methylated amorphous SiO2 (a model of SiOCH), with 2.8 Si-CH3 and 1.4 OH per nm², tricarbonyl(2,3-dimethylbutadiene)ruthenium adsorbed on a full inhibitor layer of (dimethylamino)trimethylsilane (bound by SiMe3(NMe2) + H* → SiC3H9* + C2H7N; 0.7 per nm²), 1.45 nm² cell; optB88-vdW//r²SCAN+rVV10 (remark: not checked against measurements; one patch of a glass that a learned potential made; the slab may have a lower form); energy change on adsorption of the intact molecule (negative if bound) -0.79 eV